{"formula": "gas-phase PI₂ fragmenting into PI and atomic iodine", "xc": "CCSD(T)//ωB97X-D3(BJ)", "remark": "not checked against measurements", "bond cleavage energy at 0 K [eV]": 1.91}
{"formula": "gas-phase dissociation Si(OMe)2(OtBu)⁺ → Si(OMe)(OtBu)⁺ + OCH3", "xc": "ωB97M-V//ωB97X-D3(BJ)", "remark": "not checked against measurements", "dissociation energy D_0 [eV]": 5.22}
{"formula": "gas-phase reaction e + HfH → Hf⁺ + H + 2e", "xc": "ωB97M-V//ωB97X-D3(BJ)", "remark": "not checked against measurements; includes a large, rough spin-orbit shift; spin-contaminated; an atom's spin-orbit lowering may be too small", "reaction threshold energy from thermochemistry at 0 K [eV]": 9.21}
{"formula": "Y–In pair (neutral atoms, isolated)", "case": "lowest-energy spin-unrestricted solution found", "xc": "scalar-relativistic PBE0", "remark": "unlike r2SCAN's", "net number of unpaired electrons at 1.1 Å": 4, "net number of unpaired electrons at 1.4 Å": 0.00}